Calculated properties

r2SCAN predicts that LiCu5Mg3Zn4Al4Se16 (space group P1) has a calculated lowest direct bandgap of 1.15 eV.

r2SCAN+rVV10 gives KPa3O8 (space group R-3m) a cell volume per atom of 14.2 Å3/atom.

r2SCAN gives a Ti3PtN(210) slab (space group Pm-3m) a γ_surf of 2.54 J/m^2.

r2SCAN gives W2TeSe3 (space group R3m) a calculated band gap Eg of 1.30 eV.

r2SCAN gives Li2SrBr4 (space group Imma) a cell volume per atom of 29.3 Å3/atom.

the study of a defect in HSE06 (with r2SCAN's lattice and size correction) gives Hf on Ga's site in SrLaGaZrO6 (space group P21) an EC − ED (HSE06) of 0.55 eV, a HSE06 defect acceptor level above the VBM of 6.07 eV and a HSE06 trap depth of the deepest defect level, relative to the nearest band edge of 0.55 eV.

r2SCAN gives BaMgCu (space group P4/nmm) a shear modulus of elasticity of 8 GPa and an elastic modulus of 21 GPa.

r2SCAN predicts that a HfWSi(102) slab (space group Pnma) has a γ_surf of 2.82 J/m^2.

r2SCANh predicts that PdIn7V7O28(SO4) (space group P1) has a net magnetization of 0.00 μ_B/atom.

r2SCAN predicts that Co2TaAl (space group P63/mmc) has a formation energy from the elements of -0.32 eV per atom.

r2SCAN+rVV10 gives the (111) surface of In4Te3Se (space group P2/c) a γ_surf of 0.41 J/m^2.

HSE06 predicts that Sc12Ga3SbO24 (space group R3) has a cell volume per atom of 11.7 Å3/atom.

r2SCAN+U predicts that YFe2O5 (space group Cmc2_1) has a cell volume per atom of 13.0 Å3/atom.

RPBE predicts that an AgPtO2(101) slab (space group Pmmm) (remark: relaxed again to a volume 9% larger than its try's) has a RPBE adsorption energy of CO of -0.47 eV.

r2SCAN gives a LaSiO3(010) slab (space group P2_1/c) a γ_surf of 0.65 J/m^2.

r2SCAN+rVV10 predicts that a Zn3AsTe2(11-20) slab (space group P6_3mc) has an E_vac − EF of 4.81 eV.

r2SCAN predicts that the (001) surface of Hf5Pd3 (space group P4/mmm) has an E_vac − EF of 4.36 eV.

r2SCAN predicts that dicalcium ferrite (space group Ima2) has a formation energy from the elements of -2.42 eV per atom. When Ca2Fe2O5 (Pnma) is measured, the formation enthalpy is -511.3 kcal/mol (298 K).

r2SCAN predicts that NaHoTi2O6 (space group P2_1/m) has a formation energy from the elements of -3.35 eV per atom.

r2SCAN predicts that Li2MgNi2CuAs3 (space group Amm2) has a formation energy from the elements of -0.48 eV per atom.

r2SCAN gives BaPd2Se3 (space group P4_12_12) a calculated band gap Eg of 0.70 eV.

r2SCAN+rVV10 gives Bi2V4O13 (space group Cmc2_1) a formation energy from the elements of -2.22 eV per atom.

r2SCAN+D4 gives V2WO8 (space group P-3m1) a bulk elastic modulus of 45 GPa.

r2SCAN gives Fe2VSi (space group Fm-3m) a shear modulus of elasticity of 132 GPa and an elastic modulus of 326 GPa.